Simulation summary

Zr2As3PS12 (space group #6)
functional: r²SCAN
calculated energy band gap: 1.42 eV

HfSnS4 (110) (space group #74), 7.7 Å thin film
functional: PBE
calculated minimum direct energy gap: 0.948 eV

SnGe2SiO8 (space group C2/m), neutral O vacancy (next to 2 Ge and 1 Si), 36-atom cell
functional: LDA
mean outward NN displacement Δr around the defect: 0.037 Å
maximum host-atom displacement Δr_max: 0.441 Å

tetragonal CsAuBr3 perovskite (space group #139)
functional: HSE06
calculated largest energy gap near the Fermi level: 1.438 eV
calculated HOMO-LUMO energy gap ΔEHL: 1.054 eV
expt.: optical gap 1.6 eV (distorted perovskite, optical reflectivity)